Simulation summary

Calculations on Sb substituting for Ir in Nb3Ir (Pm-3n) (12.5% Sb) with PBEsol+DMFT yield a highest long-lived on-site d-electron moment in the paramagnetic (PM) phase of 0.093 μB and a highest instantaneous on-site magnetic moment of the d electrons of 1.734 μB.
Calculations on TiPtAl2 (P4/mmm) with PBEsol+DMFT yield a highest long-lived on-site d-electron moment in the paramagnetic (PM) phase of 0.162 μB, a highest instantaneous on-site magnetic moment of the d electrons of 1.629 μB and a m*/m_band of 1.134.
With PBEsol+DMFT, we obtain for HfVAu₄ (#123) a highest long-lived on-site d-electron moment in the paramagnetic (PM) phase of 2.373 μB and a highest instantaneous on-site magnetic moment of the d electrons of 2.842 μB.
Calculations on the CoPdNi₂ (100) surface (#119) (5.4 Å slab) with PBEsol+DMFT yield a highest long-lived on-site d-electron moment in the paramagnetic (PM) phase of 1.852 μB and a highest instantaneous on-site magnetic moment of the d electrons of 1.956 μB.
With PBEsol+DMFT, we obtain for a Mn dopant on a Ti site in B11 TiAg (#129) (sublattice concentration 1/16) a highest long-lived on-site d-electron moment in the paramagnetic (PM) phase of 3.299 μB and a highest instantaneous on-site magnetic moment of the d electrons of 3.517 μB.
Calculations on Rb2NaRuF6 (Fm-3m) with PBEsol+DMFT yield a highest long-lived on-site d-electron moment in the paramagnetic (PM) phase of 0.959 μB and a highest instantaneous on-site magnetic moment of the d electrons of 1.226 μB.
With PBEsol+DMFT, we obtain for Co₂ZnSi (#225) a highest long-lived on-site d-electron moment in the paramagnetic (PM) phase of 0.178 μB, a highest instantaneous on-site magnetic moment of the d electrons of 1.324 μB and a m*/m_band of 1.411.
Calculations on Hf3Ta3Zr2V (R3) with PBEsol+DMFT yield a highest long-lived on-site d-electron moment in the paramagnetic (PM) phase of 0.458 μB, a highest instantaneous on-site magnetic moment of the d electrons of 1.919 μB and a m*/m_band of 1.074.